Computed values

With hybrid DFT (HSE06), we obtain for cadmium-site zinc (ZnCd) (site 2 of 4) in monoclinic MgCd$_{4}$S$_{2}$Se$_{3}$ (space group Cm, no. 8) (site fraction 1/12) (remark: doubtful: it includes the strain energy of another functional's geometry) a ΔE$_{sub}$ of -0.12 eV.
With SevenNet-l3i5 (machine-learned potential), we obtain for CaCuBi (space group P4/nmm) a B$_{0}$ of 32 GPa.
Calculations on Ni substituting for Nb in LiNbO2 (space group P63/mmc) (1 in 8) with DFT-PBEsol (remark: doubtful: the moment doesn't fit the electron count, so bands are partly filled on this k-mesh) yield a cell spin magnetic moment of 1.626 Bohr magnetons and a max. atomic spin moment m$_{s}$ of 0.949 Bohr magnetons.
With hybrid DFT (HSE06), we obtain for tin-site phosphorus (PSn) (site 1 of 5) in monoclinic Sn$_{5}$Ge$_{11}$ (space group Cm, no. 8) (site fraction 1/15) an electronic density of states near the Fermi level (within about 0.4 eV) of 0.101 states/eV per atom.
Calculations on Ba2AuP (space group Fm-3m) with r²SCAN+D3(BJ)-ATM+SOC yield an electron effective mass m* of 0.17 m0.
With DFT (r2SCAN), we obtain for BaLaPd2P2 (space group P-3m1) an electronic density of states near the Fermi level (within about 0.2 eV) of 0.245 states/eV per atom.
With rev-vdW-DF2, we obtain for a neutral vacant phosphorus site (VP) (5-fold site) in tetragonal Ca$_{2}$Pt$_{7}$CuP$_{3}$ (space group I-4m2, no. 119) (26 atoms per supercell) (remark: doubtful: the cell's symmetry or starting geometry may have kept it from a lower structure) an electronic density of states near the Fermi level (within about 0.4 eV) of 0.537 states/eV per atom.
With DFT-PBEsol, we obtain for tetragonal YCu$_{2}$Si$_{2}$ (space group I4/mmm, no. 139) a ΔE$_{f}$ of -0.67 eV per atom.
With HISS, we obtain for P substituting for O (site 5 of 5) in Lu2Si2O7 (space group P21/m) (1 in 28) a calculated occupied-unoccupied gap of 2.398 eV, a cell spin magnetic moment of 1 Bohr magnetons and a max. atomic spin moment m$_{s}$ of 0.364 Bohr magnetons.
Calculations on the (311) surface of L12 TiIr3 (space group Pm-3m) (6.9 Å film) with r²SCAN+SOC (remark: doubtful: it includes the strain energy of another functional's geometry) yield an E$_{surf}$ of 3.28 J m-2.
Calculations on monoclinic NbPtAg$_{4}$ (space group P2/m, no. 10) with PET-MAD-S 1.6 (machine-learned potential) yield a mean atomic volume of 17.1 A^3/atom.
With r²SCAN+SOC, we obtain for tetragonal Ta$_{2}$Pt$_{2}$AlIn (space group P-4m2, no. 115) an electron effective mass m* of 0.26 m0.